Computed values

A Zn atom (bonded to 4 O at 1.92 to 2.32 Å) in amorphous indium gallium zinc oxide with an atomic ratio of In:Ga:Zn = 2:1:3 (quenched, defect-free, sample ID 6) was studied in r2SCAN with semicore states (remark: such values missed their lab check; a learned potential made the glass), where its C_Q(⁶⁷Zn) equals 36.0 MHz.
Within HSE06 on r2SCAN geometries, a Zn atom (bonded to 4 O; 3.52 Å from the defect) at an O vacancy holding one H (charge +1; as H on metal; the missing O was bonded to 2 In and 1 Ga; nearest metals In at 1.9 Å, In at 2.1 Å, Ga at 2.8 Å, Zn at 3.3 Å and Ga at 3.4 Å) in amorphous indium gallium zinc oxide with an atomic ratio of In:Ga:Zn = 1:3:2 (remark: such values missed their lab check; a learned potential made the glass) is found to have a C_Q(⁶⁷Zn) of 24.0 MHz.
A Zn atom (with a share of the trapped electrons; neighbours O at 1.91, 1.93 and 2.45 Å; nearest metal Ga at 2.39 Å; 2.9 Å from the defect) at interstitial H (charge -1; as a hydroxyl; nearest metals Ga at 2.5 Å, Zn at 2.6 Å, Ga at 2.7 Å, Zn at 2.7 Å and Zn at 2.9 Å) in amorphous Ga-Zn-O with Ga:Zn = 2:1 was studied in LAK on r2SCAN geometries (remark: such values missed their lab check; a learned potential made the glass; metals trap two of the electrons; includes a lasting rearrangement of the glass), where its C_Q(⁶⁷Zn) equals 45.0 MHz and its electric-field-gradient (EFG) asymmetry η equals 0.30.
Within DFT (r2SCAN), a Zn atom (bonded to 4 O; 2.26 Å from the defect) at interstitial H (charge -1; as H on metal; nearest metals Zn at 1.8 Å, In at 1.9 Å, Zn at 2.3 Å, Zn at 2.9 Å and In at 3.5 Å) in amorphous In-Zn-O with In:Zn = 2:1 (remark: such values missed their lab check; a learned potential made the glass; usually not the lowest form at this charge) is found to have a C_Q(⁶⁷Zn) of 26.3 MHz and an electric-field-gradient (EFG) asymmetry η of 0.89.